Simulation summary

With HSEsol+SOC, we obtain for the In2Ti(100) surface (Cmmm) (8.5 Å film) a workfunction of 4.34 eV.

With DFT-PBEsol, we obtain for a two-dimensional crystal of Mo2WO8 a workfunction of 5.78 eV.